Simulation summary

According to r2SCAN+rVV10, PtSbTe4 (P2/m) has a formation energy of -0.21 eV/atom.

At the r2SCAN+U level, BaLaF5 (#194) shows a bulk modulus of 92 GPa.

According to PET-MAD, in a cluster expansion on structures that the potential relaxed and DFT didn't, ordered Cu2Se0.375S0.625 (#3) (pair: S Se) has a share of antisites at 1000 K by a learned potential's cluster expansion of 62.4 % and an ordering energy by a learned potential's cluster expansion of 0.0 meV per atom.

At the r2SCAN+rVV10 level, Zr5Bi3S (#193) shows a shear modulus of 52 GPa and a Young's modulus of 136 GPa.

According to r2SCAN meta-GGA, CaCuAl (#57) has a formation energy of -0.27 eV/atom.

According to r2SCAN meta-GGA, the (101) surface plane of TlLaW2O8 (#82) has a surface energy of 0.51 J/m2.

At the a hydrogen-like model (on r2SCAN's band mass) level, Na on Ca's site in Ca3SnTe4 (Cmmm) (remark: a hydrogen-like estimate) shows a defect's acceptor level, above the valence-band top of 0.03 eV and a defect's deepest level, from the nearer band edge of 0.03 eV.

At the r2SCAN meta-GGA level, Ca2NiSi3 (C2221) shows a volume of 19.4 Å³/atom.